DFT results

[HSE06] Cs2SnCl2At2 (I4/mmm, tetragonal), (100) face, d_slab = 8.3 Å: ionization energy = 5.07 eV
[HISS] tolovkite (IrSbS) (P213), (001) surface, 12.1 Å film: ionization energy = 5.58 eV
[PBEsol+D3] GaAl3P2As2 (P3m1, trigonal), (11-20) face, d_slab = 9.8 Å: ionization energy = 5.47 eV
[r2SCAN] InAl3As2Sb2 (R3m), (11-20) surface, 6.4 Å film: ionization energy = 5.26 eV
[SCAN+rVV10] LiCl (P42/mnm), (101) surface, 10.1 Å film: ionization energy = 7.77 eV
[vdW-DF2] KPdH (Cmcm), (100) surface, 10.9 Å film: ionization energy = 3.49 eV
[PBEsol+SOC] scheelite-type GdVO4, (001) face, d_slab = 5.6 Å: ionization energy = 7.17 eV
[LDA] Ag2S3 (Fdd2, orthorhombic), (100) face, d_slab = 12.0 Å: ionization energy = 5.64 eV
[r2SCAN] CaZnP (C2/m, monoclinic), (001) face, d_slab = 18.8 Å: ionization energy = 2.98 eV
[HSE06] HgZnSeTe (Pmn2_1, orthorhombic), (010) face, d_slab = 8.7 Å (remark: doubtful: this k-mesh is coarse for a metal): ionization energy = 5.45 eV
[HSEsol] InAs (P4_2/mnm, tetragonal), (001) face, d_slab = 8.6 Å: ionization energy = 5.50 eV [measured: InAs (F-43m): ionisation energy = 5.3 eV (photoemission threshold)]
[r2SCAN] Ga3AlPSb3 (P3m1, trigonal), (11-20) face, d_slab = 8.4 Å: ionization energy = 5.09 eV